Computed values

NbPSe in Immm by PBEsol => electronic density of states near the Fermi level (within about 0.2 eV) 0.471 states/eV per atom